{"formula": "AuAg2In", "sg": "I-4m2", "case": "Sn atom occupying an In lattice site, 1 out of 8", "xc": "PET-OMAD-S (machine-learned potential)", "ΔE_sub [eV]": 0.15}
{"formula": "La2Pt3As", "sg": "Fmmm", "case": "Zn substituting for As, 1 in 6", "xc": "vdW-DF2", "remark": "doubtful: it includes the strain energy of another functional's geometry", "ΔE_sub [eV]": 0.62}
{"formula": "Y6MnAs2", "sg": "P31m", "case": "Zn substituting for As, 1 in 6", "xc": "HSE06", "remark": "doubtful: it includes the strain energy of another functional's geometry", "ΔE_sub [eV]": 2.69}
{"formula": "Mo2Ir3Rh3", "sg": "P-6m2", "case": "Pt atom occupying an Ir lattice site, 1 out of 9", "xc": "r2SCAN+rVV10", "ΔE_sub [eV]": 0.20}
{"formula": "A15 chromium", "case": "Sc on a lattice site (12-fold site), 1 out of 32", "xc": "HSE06", "ΔE_sub [eV]": 2.87}
{"formula": "V2Ru3Fe3", "sg": "R3m", "case": "Ti atom occupying a vanadium lattice site (14-fold site), 1 out of 8", "xc": "r²SCAN", "remark": "doubtful: it includes the strain energy of another functional's geometry", "ΔE_sub [eV]": -0.52}
{"formula": "BaB2GeO6", "sg": "R-3", "case": "Ga atom occupying a Ge lattice site, 1 out of 7", "xc": "PBEsol", "ΔE_sub [eV]": 1.67}
{"formula": "α-Ga2O3", "sg": "R-3c", "case": "Nb substituting for Ga, 1 in 16", "xc": "rev-vdW-DF2", "remark": "doubtful: it includes the strain energy of another functional's geometry", "ΔE_sub [eV]": 0.79}
{"formula": "ordered Ga0.5Al0.5P0.5Sb0.5", "sg": "Pm", "case": "Sn atom occupying an Al lattice site (site 1 of 3), 1 out of 12", "xc": "AM05", "remark": "doubtful: it includes the strain energy of another functional's geometry", "ΔE_sub [eV]": 1.28}
{"formula": "Ti3Nb2Ge3", "sg": "P63/mcm", "case": "Ta atom occupying a Ti lattice site, 1 out of 12", "xc": "HSE06", "remark": "doubtful: it includes the strain energy of another functional's geometry", "ΔE_sub [eV]": 0.66}
{"formula": "BeZn7Te8", "sg": "Amm2", "case": "Ga atom occupying a Zn lattice site (site 2 of 4), 1 out of 14", "xc": "TM", "remark": "doubtful: it includes the strain energy of another functional's geometry", "ΔE_sub [eV]": 1.02}
{"formula": "B8 magnesium telluride", "case": "Ta atom occupying a Mg lattice site, 1 out of 36", "xc": "r²SCAN", "ΔE_sub [eV]": 3.07}
{"formula": "NbWMoCu", "sg": "F-43m", "case": "Pd atom occupying a Cu lattice site, 1 out of 8", "xc": "PBEsol", "ΔE_sub [eV]": -0.56}
{"formula": "Zr7As4", "sg": "P-1", "case": "Bi atom occupying an As lattice site (site 4 of 4), 1 out of 16", "xc": "rMS-RPBEl", "remark": "doubtful: it includes the strain energy of another functional's geometry", "ΔE_sub [eV]": 2.10}
{"formula": "LaMn4Al8", "sg": "C2/m", "case": "Zn substituting for Al (10-fold site), 1 in 16", "xc": "r²SCAN", "remark": "not the ground state", "ΔE_sub [eV]": 0.39}
{"formula": "Hf10VSnSb4", "sg": "C2", "case": "P atom occupying a Sb lattice site, 1 out of 8", "xc": "r2SCAN+rVV10", "remark": "doubtful: it includes the strain energy of another functional's geometry", "ΔE_sub [eV]": -0.69}